Task: estimate the r²SCAN on r²SCAN+rVV10 geometries result for an N atom (in C5H16NSi2; bonded to H and 2 Si, and to Si of the surface; donating an H bond to N) of reacted SiMe3(NHSiMe3) (split into C5H16NSi2 (on N and Si) and CH3 (on Si)) on bare β-Si₃N₄ (0001) surface (adsorbate coverage of 0.67 per nm²) (remark: the surface is metastable, as it has a lower form; other products may be lower).
Answer: ground-state partial charge on N from Bader analysis -2.11 e, net Bader charge of the core-ionized nitrogen atom, core-hole charge included -1.67 e and adsorbate Bader electron gain in the core-hole state (overstates charge transfer) 0.23

Q: What does DFT-r2SCAN give for the (Li_Zn + Fᵢ) complex in InGaZnO₄ (P2/m, no. 10) (cation-ordered structure, total magnetic moment 1 μB for q = -1 and 0 μB for q = -2) (remark: the pair isn't bound at some charges; such barriers missed their lab check, and real ones can be far lower)?
A: The classical electron trapping barrier from configuration-coordinate potential energy curves, defect charge -1 before capture is 0.00 eV.

Q: What does harmonic transition-state theory on RPBE//rev-vdW-DF2 give for CH₃CH₂I* → C₂H₅* + I* on Rh(111) with 2.5 Me-amd per nm² (1.57 nm² cell, Me-amd: N,N'-dimethylacetamidinate) (remark: the reactant is unbound in this method, so this means little)?
A: The log10 of the forward rate constant in s⁻¹ at 200 °C is 3.6, the log10 of the forward rate constant in s⁻¹ at 300 °C is 5.1 and the log10 of the forward rate constant in s⁻¹ at 400 °C is 6.1.

Q: What does rev-vdW-DF2 give for W(CO)₆ on a (2×1)-O overlayer at threefold hollows on W(110), θ_O = 1/2 ML (coverage 0.88 per nm², reacted: split into WC5O5 (on W) and CO (on W), 1 W-C bond opened) (remark: not checked against measurements; other products may be lower)?
A: The reactive adsorption energy relative to the gas-phase molecule (negative = exothermic) is -0.96 eV.

Task: estimate the r²SCAN on HSE06 geometries result for the point defect V_Si in hafnon (HfSiO₄) (charge +2, spin 2, about Cs symmetry, nucleus: Si with 5 O at 1.65 to 1.86 Å, part of the defect, 3.28 Å from the atom with the most spin) (remark: a lower, rearranged state exists; the state is in doubt; the isotropic part lacks core polarization).
Answer: ²⁹Si isotropic hyperfine coupling constant 10.2 MHz and A_dip(²⁹Si) (A∥ = A_iso + 2A_dip) -0.10 MHz

Task: estimate the DD-PBE0 on HSE06 geometries result for a vanadium substitutional on Zr in baddeleyite (ZrO₂) (charge -1, spin 1, about C1 symmetry, nucleus: Zr with 7 O at 2.08 to 2.27 Å, 3.42 Å from the atom with the most spin) (remark: not checked against measurements).
Answer: ⁹¹Zr quadrupole coupling constant CQ -17.8 MHz

Task: estimate the r²SCAN+rVV10 on rescaled r²SCAN geometries result for Brᵢ diffusion in Ni₂Al₃ (P-3m1, no. 164) (host Ni pushed off its site and replaced by Br in the relaxed initial state) (remark: not checked against measurements; the lowest interstitial has a host atom off its site, which may take a high barrier to reach; reaching this path from the most stable site may cost more).
Answer: 3D migration energy barrier Em without zero-point correction 2.85 eV and ZPE-corrected 3D migration barrier (ZPE from r2SCAN) 2.84 eV

Task: estimate the r²SCAN+rVV10 result for a coherent periodic TiO₂/HfO₂ multilayer in the anatase structure with (100)-oriented layers (period: 3 + 1 cation planes, stress: zero, space group: P21/m) (remark: not checked against measurements).
Answer: average bond length at the Ti sites 1.956 Å, minimum Ti bond distance d_min 1.886 Å, ECN of Ti 5.9, max. Ti displacement from ideal site 0.10 Å, average bond length at the Hf sites 2.040 Å and minimum Hf bond distance d_min 1.998 Å

Task: estimate the DFT-r2SCAN result for Ag impurity at the (10-13) symmetric tilt boundary with [1-210] tilt axis in hexagonal close-packed Ru (one solute per 0.67 nm² of boundary area) (remark: not checked against measurements; the host has moments that may be an artifact).
Answer: surface segregation energy from a substitutional site in bulk Ru, solute at its most stable site on either fracture surface (negative if bound) -2.39 eV

Q: What does LAK on r²SCAN geometries give for a Ga atom (bonded to 5 O at 1.88 to 2.00 Å) in amorphous indium-gallium oxide (1:2 In:Ga) (no defects, quench #4) (remark: such values missed their lab check; a learned potential made the glass; the sign means little, as η is near 1)?
A: The quadrupole interaction constant C_Q of the ⁷¹Ga nucleus is -10.6 MHz.

Task: estimate the r²SCAN-D4/SMD//B3LYP-D4 result for the aqueous cleavage of the Si-Si bond of Si(SiH3)F2-SiH3 (a cluster model of silicon) by HF2⁻ (6 further explicit waters, etchant at 1 mol/L, associative path) (remark: this method missed its lab check; rough, as its top isn't a saddle; B3LYP-D4 and ωB97M-V disagree, so the saddle may be misplaced).
Answer: ΔG‡(25 °C, largest rise from reactants or any earlier minimum) 47.2 kJ mol⁻¹ and log10 k (Eyring, per bond, k in s⁻¹, 25 °C, 1 M etchant) 4.5

Task: estimate the transition-state theory with Eckart tunneling on ωB97M-V//ωB97X-D3(BJ) result for the gas-phase reaction RuO4 + SiCl(OSiH3)3 → RuO3(OSi(OSiH3)3)Cl (second reactant: a molecular model of a chloride; surface modeled: silica) (remark: not checked against measurements).
Answer: decadic logarithm of the reaction rate constant in cm³ per molecule per second at 100 °C in the high-pressure limit -34.4, decadic logarithm of the reaction rate constant in cm³ per molecule per second at 200 °C in the high-pressure limit -30.4, decadic logarithm of the reaction rate constant in cm³ per molecule per second at 300 °C in the high-pressure limit -27.7 and decadic logarithm of the reaction rate constant in cm³ per molecule per second at 400 °C in the high-pressure limit -25.8

Task: estimate the r²SCAN-D4//ωB97X-D3(BJ) result for the reactant complex of the gas-phase protolysis Ta(NH2)Cl4 + NH3 → Ta(NH2)2Cl3 + HCl (singlet) (remark: not checked against measurements).
Answer: ΔH_298 with respect to the isolated reactants -91.7 kJ mol⁻¹

Q: What does DFT-HSE06 give for a carbon vacancy near the interface of SiO₂ with the two polar faces of 4H-SiC in model 3 (3.2 Å into the 4H-SiC from interface 2, the C face, (000-1), of 4H-SiC against SiO2, at a site bonded to 4 Si, Fermi level at the VBM of 4H-SiC, against graphite) (remark: one site in one model; a nearby site is lower; a lower state of another sort isn't counted; not checked against measurements)?
A: The E^f (q = +1) is 3.15 eV.

Task: estimate the DFT-HSE06 result for the point defect K_Ga in β-Ga₂O₃ (Ga site surrounded by 6 O atoms averaging 2.00 Å away, m_tot(q = +1) = 1 μB, m_tot(q = 0) = 0 μB) (remark: the same atoms are lower as another defect; the carrier changes its orbital on the way; the host also self-traps holes; from an extrapolated curve; such barriers missed their lab check, and real ones can be far lower).
Answer: classical hole capture barrier at charge 0 from the configuration coordinate diagram 0.00 eV

Task: estimate the r²SCAN+rVV10 on r²SCAN geometries result for one impact of a neutral 25 eV Ar atom on initially clean buckled-dimer Si(100)-p(2×2) with 16.9 F atoms added per nm² (at normal incidence onto a 0 K slab, aimed 0.1 Å from the highest Si, flight line 1.43 Å from F (height 0.7 Å above the top) and 1.53 Å from F (height 0.7 Å above the top)) (remark: not checked against measurements; one trajectory, not a mean).
Answer: residual energy change ΔE (relaxed slab and departed species at rest minus unperturbed slab and free projectile) 4.65 eV